crystal  space group  case  theory  result
ordered Pb2ZnSe0.5Te2.5  Pm, #6  uniaxial strain ∥ [100]: +1%  PBE  strain energy Es 0.077 meV/atom; uniaxial stress (tension positive) 0.109 GPa
ordered Sn0.5Ge0.5Te  R-3m, #166  (0001)-plane biaxial strain: +3.6%, cell clamped out of plane  MACE-MPA-0 (machine-learned potential)  strain energy Es 20.87 meV/atom; mean biaxial stress (tension positive) 2.936 GPa
ordered Hf0.5Ti0.5NbCN  P3m1, #156  uniaxial strain ∥ [11-20]: +1%  CHGNet 0.3.0 (machine-learned potential)  strain energy Es 0.675 meV/atom; uniaxial stress (tension positive) 1.927 GPa
Al2InN3  P-3m1  +2% biaxial strain in the (0001) plane, other dimensions held  PET-OMat-S (machine-learned potential)  strain energy Es 13.61 meV/atom; mean biaxial stress (tension positive) 10.53 GPa
AsP  -  ultrathin sheet, biaxially strained in plane by +0.75%  PET-OMat-S (machine-learned potential)  strain energy Es 0.942 meV/atom; mean in-plane 2D stress (positive = tensile) 0.476 N/m
B1 SrO  -  ε = +2% along [001], all other strain components zero  rigid-ion Morse (force field)  strain energy Es 3.323 meV/atom; uniaxial stress (tension positive) 2.987 GPa
Pd4Au3Ag  C2/m, #12  +3% biaxial strain parallel to (100)  EAM (force field)  strain energy Es 10.47 meV/atom; mean biaxial stress (tension positive) 3.223 GPa
zinc-blende InAs  F-43m  -1.5% biaxial strain in the (001) plane  MACE-MPA-0 (machine-learned potential)  strain energy Es 2.290 meV/atom; mean biaxial stress (tension positive) -0.830 GPa
ordered Ga0.25Al0.75As  Amm2, #38  -1.2% biaxial strain parallel to (100)  PET-MAD-S 1.6 (machine-learned potential)  strain energy Es 2.998 meV/atom; mean biaxial stress (tension positive) -1.762 GPa
ZrSi4GeN8  I-4, #82  +1.6% biaxial strain parallel to (001)  r2SCAN  strain energy Es 4.103 meV/atom; mean biaxial stress (tension positive) 4.029 GPa
ordered NiGe0.25Si0.75  Amm2, #38  +1.5% biaxial strain parallel to (001)  GFN1-xTB (tight binding)  strain energy Es 2.401 meV/atom; mean biaxial stress (tension positive) 1.432 GPa
PtPdNi2Ge4  Pm, #6  -2.4% biaxial strain parallel to (001)  MACE-MPA-0 (machine-learned potential)  strain energy Es 9.892 meV/atom; mean biaxial stress (tension positive) -4.463 GPa